Simulation summary

Task: estimate the r2SCAN meta-GGA result for W3SeO12 (C2, #5).
Answer: ΔE_mix vs. P6322 SeO3 and P6322 WO3 0.387 meV per atom